Calculated properties

formula, space group, system, functional, remark, result
monoclinic HfO2, "P21/c, #14", "Ta_Hf–Lu_Hf complex, charge -1, spin 1/2, about C1 symmetry, nucleus: Hf with 7 O at 2.01 to 2.27 Å, 3.39 Å from the atom with the most spin", PBEsol on HSE06 geometries, -, Voronoi spin population of the atom 0.018 electrons
Si0.5Ge0.5(100)(2×1) with two H per dimer (one on each atom), -, "etch step (*Ge)(*Si)(*SiH)GeF + HF(g) + H2O(g) → (*Ge)(*SiH)GeF2 + *SiH + H2O(g) (HF breaking the Ge-Si back bond, with H2O as the proton's relay), Ge site, starting neighbours F 1.77 Å, Si 2.40 Å, Si 2.47 Å, Ge 2.44 Å, the 2.40 Å bond breaks, 1.22 nm² surface cell", HSE06-D3(BJ)//r2SCAN+rVV10, not checked against measurements; one random arrangement of the alloy, co-adsorption energy of the two reactant molecules (negative if bound) -0.97 eV; relative energy of the separated products (separated reactants = 0) 0.07 eV; final-state energy relative to the separated reactants (products still adsorbed) -0.34 eV; energy required to desorb the volatile reaction product 0.41 eV
"amorphous mixed oxide of indium, gallium and zinc in the atomic proportions 1:3:6", -, "Zn atom (bonded to 4 O and 1 H; to 5 O without the defect; 1.91 Å from the defect) at interstitial H (charge -1; as H on metal; nearest metals Zn at 1.7 Å, Zn at 1.9 Å, Zn at 2.0 Å, Zn at 3.1 Å and Zn at 3.4 Å)", r2SCAN, "not checked against measurements; a learned potential made the glass; usually not the lowest form at this charge; includes a lasting rearrangement of the glass; without the cell's charged background, about 0.2 eV higher per unit of positive charge; with the core hole its sign may differ", "initial-state contribution to the Zn 1s binding energy shift from the average over Zn atoms in the defect-free film 0.52 eV; Zn 1s BE shift (initial state only, same atom, defective minus pristine) 0.67 eV"
GaN, -, "As_i, charge state +3, free-carrier scattering neglected, directionally averaged", HSE06 (partly with r2SCAN force constants) + T-matrix and Boltzmann transport, the same calculation in r2SCAN missed its lab check on dopants that give free carriers; the defect's scattering is probably a little low, defect density threshold for 10% suppression of κph at T = 300 K 2.8e+18 cm^-3; defect density threshold for 50% suppression of κph at T = 300 K 4e+19 cm^-3
perovskite BaTiO3 with 1 Ga and 1 Ta both substituting for Ti per 8 formula units, -, "lowest-energy configuration found, relaxed at zero stress, space group Cm, pseudocubic axes a ≤ b ≤ c, single domain, clamped, 0 K", r2SCAN+rVV10 with PBEsol's Born charges and ε∞, "this method missed its lab check; the cell is polar, so this may be a frozen ferroelectric's response", Tr(ε_static)/3 55.4; static dielectric constant along a 65.6; b-axis static k value 65.6; static dielectric constant along c 35.0
Ti45N30O25 (amorphous), -, generated by melt quenching, LDA on PBEsol geometries, a learned potential made the glass, DOS(EF) 0.44 states/(eV atom)
a-In-Zn-O (cation ratio In:Zn = 1:1), -, "O atom (neighbours Zn at 1.92 Å (which has 3 O), In at 2.21 Å (6 O), In at 2.22 Å (5 O), In at 2.48 Å (4 O); 2.47 Å from the defect) at an O vacancy holding one H (charge +1; as H on metal; the missing O was bonded to 1 In and 2 Zn; nearest metals Zn at 1.8 Å, In at 2.1 Å, Zn at 2.4 Å, Zn at 3.4 Å and Zn at 3.5 Å)", r2SCAN ΔSCF, "not checked against measurements; a learned potential made the glass; the structure isn't a minimum in HSE06; without the cell's charged background, about 0.2 eV higher per unit of positive charge", oxygen 1s core-level binding energy minus its mean value in the film without defects 0.13 eV
pristine molybdenum (110) substrate, -, "surface Mo atom (bonded to 10 Mo, and to W and Cl of the adsorbate; 0.1 Å above the adsorbate-free surface's top heavy atom; one of 2 alike) beside reacted WOCl4 (split into Cl3OW (on Mo) and Cl (on Mo)), surface coverage 0.89 nm⁻²", r2SCAN+rVV10, other products may be lower, shortest Mo–Mo bond 2.70 Å; largest bond length d(Mo–Mo) 3.17 Å; d(Mo–W_ads) 2.58 Å; d(Mo–Cl_ads) 2.62 Å
amorphous SiO2 with 4.1 F per nm², -, "etch step (*O)3SiF + H(g) → (*O)2SiHF + *O• (H• breaking the Si-O back bond, from the Si side), at a site where one Si atom starts bonded to F at 1.56, O at 1.61, O at 1.62, O at 1.63 Å, 1.45 nm² cell", HSE06-D3(BJ)//r2SCAN+rVV10, "not checked against measurements; one patch of a glass that a learned potential made; one site of one small amorphous model; the surface is metastable, as it has a lower form", reactant adsorption energy before reaction (negative means binding) -0.03 eV; reaction energy from the separated reactants to the product 0.99 eV
a-Ga-Zn-O (cation ratio Ga:Zn = 2:1), -, "H atom (neighbours Zn at 1.76 Å (which has 3 O), Ga at 1.80 Å (3 O); nearest O at 2.64 and 2.67 Å) at an O vacancy holding one H (charge 0; as H on metal; the missing O was bonded to 2 Ga and 1 Zn; nearest metals Ga at 1.8 Å, Zn at 2.0 Å, Ga at 2.4 Å, Ga at 2.6 Å and Zn at 3.2 Å)", LAK on r2SCAN geometries, a learned potential made the glass; it may ionize in a larger cell; this form is never the stable one in HSE06, Ns↑ − Ns↓ in the atom's PAW sphere 0.023 electrons
a-In-Ga-O (cation ratio In:Ga = 1:5), -, hydroxyl's O at interstitial H (charge -1; with two electrons trapped on metals), HSE06 on r2SCAN geometries, such values missed their lab check; a learned potential made the glass; some sites may ionize in a larger cell; some sites aren't minima in HSE06; most sites include a lasting rearrangement of the glass; most sites are probably less stable than at charge +1, site-averaged magnitude of C_Q for ¹⁷O (33 sites) 6.15 MHz; ¹⁷O C_Q magnitude (min of 33 sites) 3.92 MHz; ¹⁷O C_Q magnitude (max of 33 sites) 7.33 MHz; 1σ scatter of absolute ¹⁷O C_Q values over 33 sites 0.84 MHz; site-averaged ¹⁷O quadrupolar coupling magnitude abs(C_Q) over 11 sites bonded to 2 Ga 6.26 MHz; site-averaged ¹⁷O quadrupolar coupling magnitude abs(C_Q) over 4 sites bonded to 3 Ga 5.76 MHz
bare Ta(110), -, "F atom (in C4F2; bonded to C; F-C 1.38 Å) of reacted hexafluorobutadiene (split into 4 × F (on Ta) and C4F2 (on Ta)), coverage 0.81 per nm²", PBEsol ΔSCF on r2SCAN+rVV10 geometries, not checked against measurements; other products may be lower, "EB(F 1s) plus adsorbate-free surface work function, minus EB of F bonded to C in gaseous C4F6 (F–C 1.31 Å) -4.56 eV"